Task: estimate the r2SCAN+rVV10 result for LiAgCuAlSe4 (space group I-4).
Answer: formation energy from the elements -0.57 eV/atom

Task: estimate the r2SCAN meta-GGA result for Cu13Al2SnS16 (space group Pmm2).
Answer: formation energy from the elements -0.50 eV/atom